Calculated properties

1. near-interface Si dangling bond backed by three N, Si3N4 on the polar faces of Al0.25Ga0.75N, 1.0 Å into the amorphous Si3N4 from interface 2, the N face, (000-1), of Al0.25Ga0.75N against Si3N4, total charge 0, reaction: Si-H + NH3 → Si-NH2 + H2: HSE (remark: one path at one site in one model; not checked against measurements) ΔE_IS relative to a lone neutral passivated DB and NH3 gas 0.48 eV, E(TS) w.r.t. isolated passivated site (q = 0) + gas-phase NH3 2.56 eV, final-state energy E_FS measured from the neutral passivated site and gas-phase NH3 at infinite separation 1.29 eV
2. monoclinic ZrO2 (P21/c), Pt on Zr's site, charge -3, spin 1/2, about C1 symmetry: r²SCAN on HSE06 geometries (remark: this charge is never the stable one) combined contribution of all oxygen atoms to the net spin magnetisation 0.31 electrons, combined contribution of all platinum atoms to the net spin magnetisation 0.61 electrons, combined contribution of all zirconium atoms to the net spin magnetisation 0.08 electrons
3. transition state for the gas-phase ligand-exchange reaction SiH2I2 + Al(CH3)2Cl → SiHClI2 + AlH(CH3)2, S = 0 pathway: ωB97X-D3(BJ) breaking Si–H bond length 1.60 angstrom, Mayer bond order of the breaking Si–H bond 0.56, breaking Al–Cl bond length 2.27 angstrom, Mayer bond order of the breaking Al–Cl bond 0.65, d(Si–Cl) of the forming bond 2.34 angstrom, MBO of the forming Si–Cl bond 0.64
4. cubic boron arsenide (F-43m), Y-on-B substitution, q = +2, Y relaxed off-site, no electron–phonon scattering: r²SCAN + T-matrix and Boltzmann transport (remark: this method missed its lab check on dopants that give free carriers; rough, as its electronic state depends on the k-points; sensitive to a small gap between the defect's levels) defect density required to reduce the lattice thermal conductivity by 10% at 300 K 2.7e+17 cm^-3, defect density required to reduce the lattice thermal conductivity by 50% at 300 K 2.7e+18 cm^-3
5. zincblende gallium phosphide (F-43m), Mg-on-Ga substitution complexed with a Te-on-P substitution, charge 0, atom: Mg with 3 P at 2.43 Å and 1 Te at 2.72 Å, part of the defect: r²SCAN ground-state q_Bader(Mg) 1.54 e
6. lone Co adatom on biaxially stretched single-layer WS2 (1.5% tensile strain): transition-state theory on rev-vdW-DF2 with r²SCAN+rVV10's prefactor (remark: the same calculation in r2SCAN+rVV10 missed its lab check on barriers) single-path hopping rate in the most favorable direction at 25 °C 0.023 s⁻¹, single-path hopping rate in the most favorable direction at 100 °C 17 s⁻¹, single-path hopping rate in the most favorable direction at 250 °C 33000 s⁻¹, single-path hopping rate in the most favorable direction at 400 °C 2.1e+06 s⁻¹
7. dissociative electron capture by gaseous TaF4(NH2) to give TaF3(NH2)⁻ and atomic fluorine: CCSD(T)//ωB97X-D3(BJ) (remark: not checked against measurements) thermochemical threshold at 0 K 4.68 eV
8. TiN(111) with a full layer of O where the next N would be and H on 1/3 of those O, band of the O-H stretch of hydrogen-bonded OH bonded to three Ti (the higher in wavenumber of 2 such; one mode per cell) at the reacting site after the step O-H* + MoO2Cl2 → O-MoO2Cl* + HCl, 0.9 nm² per periodic cell: GGA-PBEsol (remark: such values missed their lab check in r2SCAN+rVV10; an idealized termination; the product may have lower forms) band position (harmonic approximation) 3228 cm-1
9. silicon nitride (P31c), α-Si3N4-type structure, sheared in the [11-20] direction on (0001) planes, other five stress components relaxed: RPBE (remark: the indices depend on the axes' setting, which may be turned 180° about c from the usual one) τ_true at shear strain γ = 21% 25.8 GPa, τ_true at shear strain γ = 24.5% 30.2 GPa, τ_true at shear strain γ = 28% 34.4 GPa, τ_true at shear strain γ = 31.5% 38.4 GPa, τ_true at shear strain γ = 35% 40.6 GPa, τ_true at shear strain γ = 35.9% 40.6 GPa
10. reactant complex of the gas-phase oxidative addition Rh(EtCp) + CH3OH → RhH(CH3O)(EtCp), triplet multiplicity: ωB97X-D3(BJ) interatomic distance R(O-H) for the bond cleaved during the reaction 0.96 angstrom, Mayer bond order of the O–H bond broken in the reaction 0.96, r(Rh–O) for the bond made in the reaction 2.24 angstrom, Rh-O Mayer bond order (bond formed by the reaction) 0.20, r(Rh–H) for the bond made in the reaction 2.76 angstrom, Rh-H Mayer bond order (bond formed by the reaction) 0.00
11. interstitial H in amorphous In-Ga-Sn-Zn oxide (In:Ga:Sn:Zn = 2:1:1:2), 145-atom sample no. 6: HSE06 (relaxed in HSE06) (remark: a learned potential made the glass; the activation energy is too high, to judge by measurements on In-Ga-Zn oxides) migration energy for long-range transport measured from the global-minimum site, charge state +1 1.66 eV
12. unmodified platinum (111), ordered monolayer of the phosphonic acid C6H7O3P (R-PO(OH)2 → RPO3H* + ½ H2, R = phenyl), 4.28 × 10¹⁴ molecules/cm², 2 per cell: rev-vdW-DF2 (remark: this kind of calculation missed its lab check) adlayer thickness from the outermost atom of the uncoated surface to that of the adsorbates, disregarding hydrogen 7.1 angstrom
13. Zn2SnO4 (P4122) with Al on 6.25% of the Zn sites (1.5×10²¹ cm⁻³), periodic array of neutral dopants, site beside 6 O, at the undoped r2SCAN lattice, site symmetry 2, no spin-orbit coupling: LAK on r²SCAN geometries (remark: not checked against measurements) calculated host E_g without dopants 2.263 eV
14. alpha-alumina, Ca-on-Al substitution complexed with an interstitial H atom, charge -1, spin 1/2, about C1 symmetry, nucleus: O with 4 Al at 1.86 to 2.01 Å and 1 H at 2.01 Å, 2.01 Å from the atom with the most spin: r²SCAN on HSE06 geometries (remark: this charge is never the stable one) ¹⁷O NQCC 2.03 MHz, integrated spin magnetization in the atom's Voronoi volume 0.056 electrons
15. unmodified rhodium (111), ordered monolayer of the phosphonic acid C4H11O3P (R-PO(OH)2 → RPO3H* + ½ H2, R = butyl), 3.22 × 10¹⁴ molecules/cm², 1 per cell: rev-vdW-DF2 (remark: this kind of calculation missed its lab check; such changes were mostly too negative) work function shift ΔΦ on coating -1.37 eV
16. near-interface V_N–Cl defect in the Al2O3/Al0.25Ga0.75N(0001) stack, interface 1 (Al2O3 on Ga-polar Al0.25Ga0.75N(0001)), 1.5 Å into the Al0.25Ga0.75N: HSE (remark: one site in one model) M_tot (spin) for charge state 0 0.00 Bohr magnetons, distance from the Cl atom to its nearest bonded neighbor, Al, in the 0 charge state 2.308 angstrom, IAO charge on the chlorine atom (q = 0) 0.04 e
17. α-cristobalite SiO2(101) with 2.4 OSiMe3 and 2.4 OH per nm², S atom (in Cl2OS; bonded to O and 2 Cl, and to C of the surface) of reacted SOCl2 (turned into CH3Cl2OS (with CH3 from the slab, on Si)), coverage 0.61 per nm²: HSE06 ΔSCF on r²SCAN+rVV10 geometries (remark: not checked against measurements; one of several forms of this termination; other products may be lower; less sure, as electrons probably drifted into a level that the hole pulls down) S 2p3/2 BE relative to that of S coordinated to O and 2 Cl in SOCl2 vapor -2.64 eV
18. non-crystalline In–Ga–Zn oxide with [In]:[Ga]:[Zn] = 1:1:4, Zn atom (bonded to 4 O; 3.64 Å from the defect) at an O vacancy with one H 3.4 Å away (charge -1; as H on metal; the missing O was bonded to 1 Ga and 2 Zn; the metals nearest to the vacant site are Zn at 1.6 Å, Zn at 1.7 Å, Zn at 2.1 Å, Zn at 2.2 Å and Zn at 3.3 Å): r²SCAN (remark: not checked against measurements; a learned potential made the glass; it may ionize in a larger cell; metals trap two of the electrons, and in HSE06 such forms are almost never as stable as charge +1; includes a lasting rearrangement of the glass; without the cell's charged background, about 0.2 eV higher per unit of positive charge; with the core hole its sign may differ) initial-state Zn 1s binding energy relative to the average for zinc in the defect-free film 0.16 eV, initial-state ΔBE(Zn 1s) vs. the same atom without the defect -0.16 eV
19. (2+/+) half-cell of aqueous [CeF2(H2O)6]: ωB97M-V/SMD//B3LYP-D4 with 12 explicit outer waters (remark: the method's mean absolute error on like measurements is 0.19 V) standard potential E° vs. SHE 1.69 V
20. calcium-doped wurtzite ZnO (16.7% of cation sites), stress-free, single Zn40Ca8O48 special quasirandom structure, lowest-barrier path found without constraints for polarization reversal in 48 formula units: r²SCAN+rVV10 transition-state cell volume normalized per cation site 25.07 Å^3, saddle-point c/a ratio 1.519, calculated band-gap energy (at the transition state) 1.7 eV
21. wurtzite aluminum nitride, Ge-on-Al substitution complexed with a Zr-on-Al substitution, charge -1, spin 1/2, about Cs symmetry, nucleus: Zr with 4 N at 2.01 to 2.28 Å and 1 Ge at 2.60 Å, part of the defect and with the most spin: PBEsol on HSE06 geometries integrated spin magnetization in the atom's Voronoi volume 0.429 electrons
22. non-crystalline In–Ga–Zn oxide with [In]:[Ga]:[Zn] = 1:2:1, Zn atom (bonded to 4 O; 3.53 Å from the defect) at an O vacancy holding one H (charge +1; as H on metal; the missing O was bonded to 1 In, 1 Ga and 1 Zn; nearest metals Ga at 1.8 Å, Zn at 2.3 Å, In at 2.6 Å, Ga at 3.2 Å and Zn at 3.3 Å): LAK on r²SCAN geometries (remark: such values missed their lab check; a learned potential made the glass) ⁶⁷Zn quadrupole coupling constant (C_Q) 23.9 MHz
23. HfC (Fm-3m), Cl migration by the interstitial mechanism, at rest Cl takes a site of C and pushes that atom out, at the highest saddle for diffusion in three dimensions, Cl next to 4 C and 3 Hf: r²SCAN nearest Cl–C separation 1.90 angstrom, nearest Cl–Hf separation 2.24 angstrom, shortest distance from Cl to any C site of the undistorted host lattice 1.66 angstrom, jump length λ of the chlorine atom 0.84 angstrom
24. reaction Ru(cod)(CO)3* → Ru(cod)(CO)2* + CO* on Ru(0001) precovered with 7.5 O per nm², 1.59 nm² cell, cod: 1,5-cyclooctadiene: rev-vdW-DF2 (remark: the barrier may be far too high, as the path may not begin at the reactant's lowest pose) Ru-C separation at the saddle point for the dissociating bond 2.46 angstrom, magnitude of the TS imaginary frequency with the slab atoms held fixed 72 cm-1, q_ads(TS), net Bader charge -0.47 e, ZPE correction to E_a,fwd 0.00 eV